Calculated properties

crystal; symmetry; case; theory; result
LiScSeS; P3m1, #156; (101̄1) face; r2SCAN+rVV10; surface energy 0.67 J/m^2
C15 CaIr₂; -; -; DFT (r2SCAN); "current spin polarisation (positive for majority spin) 32 %; lowest Drude plasma frequency in any crystal direction 3.76 eV; highest Drude plasma frequency along any direction 3.76 eV; ρ0λ 16.0 10⁻¹⁶ Ω m²; minimum ρλ over the transport axes 16.0 10⁻¹⁶ Ω m²; ρλ figure of merit along the least favorable axis 16.0 10⁻¹⁶ Ω m²"